{"compound": "clean Mo(110) vs. a-Si3N4 bearing 4.3 NH2/nm² and 4.3 NH/nm²", "system": "initial uptake of MoOF4 after the inhibitor acetylacetone (enol) (100 Pa; a full layer wherever it stays), gas-phase precursor at a pressure of 10 Pa", "method": "transition-state theory on optB88-vdW//r2SCAN+rVV10 (no better than guessing on published processes)", "remark": "r2SCAN+rVV10 missed its lab check on sticking probabilities; first steps on ideal surfaces, not a film's selectivity; one patch of a glass that a learned potential made; the limits are for a further step that takes 1 s or no time; the slab has a lower form; this approach missed its lab check on selectivity; uptake on Mo(110) is rough", "lower limit of log10 r_uptake(Mo(110)) − log10 r_uptake(Si3N4) at 250 °C": -1.0, "lower limit of log10 r_uptake(Mo(110)) − log10 r_uptake(Si3N4) at 400 °C": -4.0, "lower limit of log10 r_uptake(Mo(110)) − log10 r_uptake(Si3N4) at 550 °C": -5.9, "upper limit of log10(R_Mo(110)/R_Si3N4) for uptake at 250 °C": 4.6, "upper limit of log10(R_Mo(110)/R_Si3N4) for uptake at 400 °C": 3.3, "upper limit of log10(R_Mo(110)/R_Si3N4) for uptake at 550 °C": 2.5}